First-principles data

r2SCAN+rVV10//rev-vdW-DF2 gives HCOO on rhodium(111) with a Me-amd precoverage of 2.5 per nm² (1.57 nm² cell, Me-amd: N,N'-dimethylacetamidinate) (remark: the same calculation in rev-vdW-DF2 missed its lab check on clean surfaces; the slab's lower magnetic state isn't used; the clean surface's cell may differ in width) a change in adsorption energy from the clean surface (positive if weaker) of -0.12 eV. optB88-vdW//rev-vdW-DF2 gives CH3 adsorbed on Ru(10-15) precovered with 1.2 chd per nm² (1.69 nm² cell, chd: 1,3-cyclohexadiene) (remark: the same calculation in rev-vdW-DF2 missed its lab check on clean surfaces; the clean surface's cell may differ in width) a change in adsorption energy from the clean surface (positive if weaker) of 0.16 eV. r2SCAN+rVV10//rev-vdW-DF2 predicts that H2 adsorbed on the Mo(321) surface at an ethylbenzene precoverage of 1.8 nm⁻² (1.67 nm² cell, PhEt: ethylbenzene) (remark: the same calculation in rev-vdW-DF2 missed its lab check on clean surfaces; it may split as it lands; the clean surface's cell may differ in width) has a change in adsorption energy from the clean surface (positive if weaker) of 0.15 eV. optB88-vdW//rev-vdW-DF2 gives SiH4 on amidinate-precovered (1.3 iPr-amd nm⁻²) Si-terminated CoSi2(111) (1.49 nm² cell, iPr-amd: N,N'-diisopropylacetamidinate) (remark: the same calculation in rev-vdW-DF2 missed its lab check on clean surfaces; the clean surface's cell may differ in width) a change in adsorption energy from the clean surface (positive if weaker) of -0.07 eV.